First-principles data

When hexagonal boron nitride in P-6m2 is calculated with DFT-HSE06 (remark: doubtful: it includes the strain energy of another functional's geometry), the energy relative to the P63/mmc structure is 0.72 meV/atom.